Calculated properties

| crystal | space group | case | method | remark | result |
|---|---|---|---|---|---|
| PtNiCu2 | No. 25 | - | r2SCAN meta-GGA | - | cell volume per atom 12 A^3/atom |
| K3RbGe2As4 | No. 8 | - | DFT (PBEsol) | - | K_0 21 GPa |
| Co2P2O7 | No. 12 | - | PBEsol+SOC | - | highest spin moment of any atom 2.642 Bohr magnetons; maximum magnitude of the site-projected orbital moment 0.286 Bohr magnetons |
| Ruddlesden-Popper Sr2TiO4 | No. 139 | +1.5% shear strain between [100] and [001] | r2SCAN+rVV10 | - | theoretical smallest valence-to-conduction band gap at the same k-point 2.579 eV |
| Pd3In2 | No. 164 | - | MACE-MPA-0 (machine-learned potential) | without LO-TO splitting | highest phonon wavenumber at q = 0 (without LO–TO splitting) 165 cm⁻¹ |
| Sc2Se2Te | No. 71 | - | HSE06 hybrid DFT | - | theoretical smallest valence-to-conduction band gap at the same k-point 2.106 eV; hole conductivity effective mass (directional harmonic mean) 0.249 mₑ; VRH shear modulus G 29.96 GPa; modulus of elasticity (Hill average) 73.95 GPa; VRH Poisson's ratio 0.234; isotropic aggregate V_P 4.321 km/s |
| In3AlAs2Sb2 | No. 156 | - | PET-OMAD-S (machine-learned potential) | - | lowest zone-center optical phonon frequency (negative if imaginary) 28.14 cm⁻¹ |
| AuS | C2/m | -1.5% biaxial strain in the (100) plane | DFT-LDA | doubtful: it relaxed to a cell whose proportions differ from the given one's by over 8% | cell volume per atom 19 A^3/atom |
| RbLi2Bi | No. 225 | - | DFT-LDA | - | lowest zone-center optical phonon frequency (negative if imaginary) 82.81 cm⁻¹ |
| Sc4Y3N7 | No. 71 | - | PET-OMat-S+D3(BJ) (machine-learned potential) | - | VRH shear modulus G 139.0 GPa; modulus of elasticity (Hill average) 331.8 GPa; VRH Poisson's ratio 0.194; isotropic aggregate V_P 8.447 km/s; transverse wave speed c_T in a polycrystalline solid 5.207 km/s; Θ_D (elastic) 735.0 K |
| Ag2Zn3 | No. 166 | - | r2SCAN+D3(BJ) | - | cell volume per atom 15 A^3/atom |
| Cu2MnZrSe4 | No. 38 | on the lattice of Cu2MnZrS4 | HSE06 hybrid DFT | doubtful | net spin moment 0.0 μB per atom |
| In2PAs | No. 160 | - | N12 | - | lowest zone-center optical phonon frequency (negative if imaginary) 40.38 cm⁻¹ |
| SnPb3STeSe2 | No. 25 | +2% uniaxial strain along [100] | r2SCAN meta-GGA | - | cell volume per atom 30 A^3/atom |
| HfSn4S3Se7 | No. 156 | - | PET-OMat-S+D3(BJ) (machine-learned potential) | - | E_f -0.6 eV atom⁻¹ |
| Cu4Hg2SiGeS8 | No. 6 | - | HSE06 hybrid DFT | without LO-TO splitting | highest phonon wavenumber at q = 0 (without LO–TO splitting) 516 cm⁻¹ |